Simulation summary

We ran TASK on r2SCAN geometries on GaSb (F-43m) with Hg on 3.12% of the Ga sites (5.5×10²⁰ cm⁻³) (periodic array of neutral dopants, at the undoped r2SCAN+rVV10 lattice, no spin-orbit coupling) (remark: not checked against measurements) and found that its band velocity at the Fermi surface normalized to the undoped band's (corrected for the dopant array's band folding) is 0.99, its Bloch spectral weight of the unfolded band at the Fermi level EF is 86 %, its Hg band character at EF is 3.5 % and its Fermi-surface band character from the original atom on the dopant site, before substitution is 0.7 %.

We ran TASK on r2SCAN geometries on BAs (space group F-43m) doped with 5.7×10²⁰ cm⁻³ Be occupying 1.56% of the B sublattice (regularly spaced neutral dopants, constrained to the pristine r2SCAN cell, no SO coupling) (remark: not checked against measurements) and found that its band velocity at the Fermi surface normalized to the undoped band's (corrected for the dopant array's band folding) is 0.98, its Bloch spectral weight of the unfolded band at the Fermi level EF is 95 %, its Be band character at EF is 1.6 % and its Fermi-surface band character from the original atom on the dopant site, before substitution is 0.7 %.

We ran LAK on r2SCAN geometries on Be-doped 3C-SiC (F-43m) with 3.12% of the Si sites substituted (1.5×10²¹ cm⁻³) (neutral dopants in a periodic supercell, lattice constants fixed at the undoped r2SCAN values, 3m site symmetry, without SOC) (remark: not checked against measurements; another form is close in energy, and other methods may prefer it; the band is ill-defined at some k-points) and found that its band velocity at the Fermi surface normalized to the undoped band's (corrected for the dopant array's band folding) is 0.95, its Bloch spectral weight of the unfolded band at the Fermi level EF is 79 %, its Be band character at EF is 4.8 % and its Fermi-surface band character from the original atom on the dopant site, before substitution is 0.9 %.

When substitutionally doped 2H-WS₂ (P63/mmc, Se on S, site fraction 6.25%, N_Se = 2.3×10²¹ cm⁻³) (layered crystal in bulk form, neutral dopant superlattice, r2SCAN+rVV10 cell parameters of the undoped host, SOC excluded) is calculated with TASK on r2SCAN+rVV10 geometries (remark: not checked against measurements), the CB velocity ratio (doped/undoped, corrected for zone folding, at the EF expected for 1 e⁻ per dopant) is 1.05, the spectral weight retained by the unfolded CB at the energy that one electron per dopant would fill it to is 98 %, the Se character of the conduction band at the Fermi level corresponding to one electron per dopant is 2.6 % and the percentage contribution of the replaced atom to the undoped conduction band, at the level it would fill to if each dopant gave one electron is 2.6 %.

When InP (space group F-43m) doped with 3.1×10²⁰ cm⁻³ Pb occupying 1.56% of the In sublattice (periodic impurity array (q = 0), undoped r2SCAN+rVV10 latt. params., w/o SOC) is calculated with TASK on r2SCAN geometries (remark: not checked against measurements), the CB velocity ratio (doped/undoped, corrected for zone folding, at the EF expected for 1 e⁻ per dopant) is 0.99, the spectral weight retained by the unfolded CB at the energy that one electron per dopant would fill it to is 91 %, the Pb character of the conduction band at the Fermi level corresponding to one electron per dopant is 0.3 % and the percentage contribution of the replaced atom to the undoped conduction band, at the level it would fill to if each dopant gave one electron is 0.8 %.

When BP (F-43m) with C on 1.56% of the B sites (6.7×10²⁰ cm⁻³) (periodic array of neutral dopants, at the undoped r2SCAN lattice, no spin-orbit coupling) is calculated with HSE06 on r2SCAN geometries (remark: not checked against measurements; the mass is rough, as the band is strongly mixed), the band velocity at the Fermi surface normalized to the undoped band's (corrected for the dopant array's band folding) is 1.02.

We ran DFT (r2SCAN) on P-doped InGaZnO₄ (R3m, 11.1% of Ga sites substituted, 1.4×10²¹ cm⁻³) (crystalline, Ga and Zn in distinct layers, ordered neutral dopants, lattice constants fixed at pristine r2SCAN values, dopant site symmetry m, SOC neglected) (remark: not checked against measurements; another form is close in energy, and other methods may prefer it) and found that its band velocity at the Fermi surface normalized to the undoped band's (corrected for the dopant array's band folding) is 0.99, its Bloch spectral weight of the unfolded band at the Fermi level EF is 94 %, its P band character at EF is 1.7 % and its Fermi-surface band character from the original atom on the dopant site, before substitution is 2.0 %.

When BP (space group F-43m) doped with Sn to 2.7×10²¹ cm⁻³ (6.25% substitution of B) (regularly spaced neutral dopants, constrained to the pristine r2SCAN cell, no SO coupling) is calculated with TASK on r2SCAN geometries (remark: not checked against measurements), the band velocity at the Fermi surface normalized to the undoped band's (corrected for the dopant array's band folding) is 1, the Bloch spectral weight of the unfolded band at the Fermi level EF is 81 %, the Sn band character at EF is 9.1 % and the Fermi-surface band character from the original atom on the dopant site, before substitution is 2.3 %.

When GaP (space group F-43m) doped with 7.7×10²⁰ cm⁻³ Be occupying 3.12% of the Ga sublattice (regularly spaced neutral dopants, constrained to the pristine r2SCAN cell, no SO coupling) is calculated with DFT (r2SCAN) (remark: not checked against measurements), the band velocity at the Fermi surface normalized to the undoped band's (corrected for the dopant array's band folding) is 0.99, the Bloch spectral weight of the unfolded band at the Fermi level EF is 99 %, the Be band character at EF is 0.7 % and the Fermi-surface band character from the original atom on the dopant site, before substitution is 0.8 %.